compound; space group; functional; result
Ra3BiMn3N3; Fmmm; DFT (r2SCAN); "crystal density 8.05 g cm⁻³; energy above the convex hull of competing phases 155 meV/atom; crystal binding energy relative to isolated atoms 3.64 eV per atom"
Al2LiB2; R-3m; DFT (r2SCAN); "crystal density 2.30 g cm⁻³; energy above the convex hull of competing phases 70 meV/atom; crystal binding energy relative to isolated atoms 4.33 eV per atom; electronic DOS g(E_F) 0.25 per eV per atom"
Mg2LaSr; Fm-3m; DFT-PBE; "crystal density 3.38 g cm⁻³; energy above the convex hull of competing phases 44 meV/atom; crystal binding energy relative to isolated atoms 2.27 eV per atom; electronic DOS g(E_F) 1.05 per eV per atom"
MoMnF6; R-3; DFT (r2SCAN); "crystal density 3.91 g cm⁻³; crystal binding energy relative to isolated atoms 4.55 eV per atom"